Computed values

The (102) face of Pd5InP (P4/mmm) was studied in r2SCAN, where its E_vac − EF equals 4.44 eV.
Within r2SCAN, the (021) face of koutekite (Cu5As2) is found to have an E_vac − EF of 4.85 eV.
The (112) surface of ThMgPb (I4/mmm) was studied in r2SCAN, where its E_vac − EF equals 3.76 eV.
The (10-11) surface of YSi2 (P6/mmm) was studied in r2SCAN, where its E_vac − EF equals 4.07 eV. Experiment gives YSi2 (phase not stated) a work function of 3.26 eV.
The (10-10) face of C14 YMg2 (P6_3/mmc) was studied in r2SCAN, where its E_vac − EF equals 3.38 eV.
Within RPBE, the (112) face of Ni2B (dinickel boride) (I4/mcm) (nonmagnetic calculation) is found to have an E_vac − EF of 4.68 eV.
Within r2SCAN+rVV10, the (101) face of SrLaPt (Pnma) is found to have an E_vac − EF of 2.69 eV.
Within r2SCAN, the (221) face of W2OsB2 (Pnnm) is found to have an E_vac − EF of 4.97 eV.